DFT (PBEsol) predicts that a tetragonal iron disilicide(110) slab (9.5 Å thick) has a surface formation energy of 1.99 J/m^2.